Computed values

When Mo4TaCN4 (P3m1) is calculated with DFT-r2SCAN, the electronic density of states near the Fermi level (within about 0.2 eV) is 0.384 states/eV per atom.
When InAgGeTe4 (I-4) is calculated with DFT-r2SCAN (remark: doubtful), the total (electronic + ionic) dielectric constant is 11.8.
We ran mBJ on SrMg2Bi2 intermetallic (I4/mmm) ((001) plane strained biaxially by -1%) and found that its computed band-gap energy is 0.62 eV.
When Al4PAsSb2 (Amm2) is calculated with SevenNet-0 (machine-learned potential), the incompressibility is 61 GPa.